Calculated properties

AgBiPdSe3 (P2_12_12_1) | r2SCAN+rVV10 | average Bader volume of Ag 20.0 Å³ | average Bader volume of Bi 24.4 Å³ | average Bader volume of Pd 19.6 Å³ | average Bader volume of Se 25.7 Å³
ScFe2B6 (Immm) | DFT (r2SCAN) | average Bader volume of Sc 10.1 Å³ | average Bader volume of Fe 8.8 Å³ | average Bader volume of B 8.1 Å³
CsMgGaF6 (Imma) | DFT (r2SCAN) | average Bader volume of Cs 36.7 Å³ | average Bader volume of Mg 4.4 Å³ | average Bader volume of Ga 6.4 Å³ | average Bader volume of F 14.5 Å³
Sc6Sb2P (P-62m) | DFT (r2SCAN) | average Bader volume of Sc 14.3 Å³ | average Bader volume of Sb 38.6 Å³ | average Bader volume of P 30.7 Å³